crystal; symmetry; theory; stiffness coefficient c44 [GPa]; stiffness coefficient c55 [GPa]; stiffness coefficient c66 [GPa]
Gd3ScO6; Cmc21, No. 36; r2SCAN meta-GGA; 49.0; 54.2; 39.6